Calculated properties

Task: estimate the MACE-MPA-0 (machine-learned potential) result for Hf<sub>2</sub>V<sub>2</sub>C<sub>3</sub> in C2/m, #12.
Answer: B<sub>0</sub> 207 GPa